DFT results

At the PBEsol on HSE06 geometries level, a Zn substitutional on In ($\mathrm{Zn_{In}}$) in bixbyite indium sesquioxide [Ia$\bar{3}$, No. 206] (charge 0, spin 1/2, on the In site with 6 O at a mean 2.19 Å, about C2 symmetry, nucleus: In with 6 O at 2.12 to 2.42 Å, 2.42 Å from the atom with the most spin, mean of 2 alike) (remark: a lower, rearranged state exists) shows a ¹¹⁵In nuclear quadrupole coupling constant of -101 MHz and a net unpaired spin inside the atomic Voronoi polyhedron of 0.000 electrons.